Simulation summary

## m-O₂Zr, Al_{Zr}–Hᵢ complex, charge -1, spin 1/2, about C1 symmetry, nucleus: Zr with 7 O at 2.07 to 2.32 Å, 3.32 Å from the atom with the most spin
DD-PBE0 on HSE06 geometries results
remark: not checked against measurements; this charge is never the stable one
quadrupolar coupling constant of ⁹¹Zr: -24.5 MHz

## O₄SiZr (I4₁/amd), Al_{Si}, charge +1, spin 1, about C2 symmetry, nucleus: Zr with 8 O at 2.06 to 2.30 Å, 2.22 Å from the atom with the most spin, mean of 2 alike
r2SCAN on HSE06 geometries results
remark: a lower, rearranged state exists; the sign means little, as η is near 1
quadrupolar coupling constant of ⁹¹Zr: -17.8 MHz

## HfZrO4 (Pc), Ta on Hf's site next to a vacancy of O, polar orthorhombic phase, Hf and Zr in alternate (001) planes, charge 0, spin 1/2, on the O site with 2 Hf and 2 Zr at a mean 2.19 Å, about C1 symmetry, nucleus: Zr with 6 O at 2.07 to 2.36 Å, 3.27 Å from the atom with the most spin
DD-PBE0 on HSE06 geometries results
remark: not checked against measurements
quadrupolar coupling constant of ⁹¹Zr: -19.9 MHz

## o-HfO₂ (Pca2₁), Ti_{Hf}–Zr_{Hf} complex, charge -1, spin 1/2, about C1 symmetry, nucleus: Zr with 7 O at 2.04 to 2.30 Å, part of the defect, 3.73 Å from the atom with the most spin
r2SCAN on HSE06 geometries results
remark: not checked against measurements; the electron may be partly the host's own
quadrupolar coupling constant of ⁹¹Zr: -21.6 MHz

## quartz (O₂Si) (P3₂21), Zr_{Si}–Oᵢ complex, charge -1, spin 1/2, about C1 symmetry, nucleus: Zr with 5 O at 1.95 to 2.06 Å, part of the defect, 2.06 Å from the atom with the most spin
PBEsol on HSE06 geometries results
quadrupolar coupling constant of ⁹¹Zr: -35.2 MHz
atomic spin population (Voronoi partitioning): -0.013 electrons

## bixbyite In₂O₃, Zr_{In}–Oᵢ complex, charge 0, spin 1/2, on the In site with 6 O at a mean 2.19 Å, about C1 symmetry, nucleus: Zr with 7 O at 2.01 to 2.23 Å, part of the defect, 2.01 Å from the atom with the most spin
PBEsol on HSE06 geometries results
remark: this charge is never the stable one
quadrupolar coupling constant of ⁹¹Zr: 42.1 MHz
atomic spin population (Voronoi partitioning): -0.017 electrons

## corundum (Al₂O₃), Hf_{Al}–Zr_{Al} complex, charge -1, spin 1/2, about C1 symmetry, nucleus: Zr with 6 O at 2.08 to 2.23 Å, part of the defect and with the most spin
PBEsol on HSE06 geometries results
remark: not checked against measurements
quadrupolar coupling constant of ⁹¹Zr: 35.7 MHz

## wurtzite AlN, Zr_{Al}–Nᵢ complex, charge +1, spin 1/2, about C1 symmetry, nucleus: Zr with 6 N at 2.03 to 2.66 Å, part of the defect, 2.06 Å from the atom with the most spin
PBEsol on HSE06 geometries results
quadrupolar coupling constant of ⁹¹Zr: 42.7 MHz
atomic spin population (Voronoi partitioning): -0.006 electrons